DFT results

GaInPSb in C2/m, monoclinic, in the GaInAsSb lattice by GGA-PBEsol => DOS near E<sub>F</sub> (about ±0.2 eV) 0.386 states/eV per atom, average v<sub>F</sub> 9.992 10⁵ m/s
β1-V<sub>2</sub>H, ε<sub>biax</sub> = +1.5% in the (001) plane by AM05 => DOS near E<sub>F</sub> (about ±0.2 eV) 0.726 states/eV per atom, average v<sub>F</sub> 3.324 10⁵ m/s
W<sub>3</sub>Ge<sub>2</sub>Si<sub>4</sub> in Cm, monoclinic by r2SCAN meta-GGA (remark: doubtful) => DOS near E<sub>F</sub> (about ±0.2 eV) 0.087 states/eV per atom
Li<sub>2</sub>AgBi in Fm-3m, cubic by GGA-PBE => DOS near E<sub>F</sub> (about ±0.2 eV) 0.323 states/eV per atom, average v<sub>F</sub> 6.890 10⁵ m/s, Hill-averaged shear modulus G<sub>H</sub> 10.55 GPa, isotropic Young's modulus in the Voigt–Reuss–Hill (VRH) scheme 29.08 GPa, C<sub>11</sub> 40.49 GPa, C<sub>12</sub> 39.28 GPa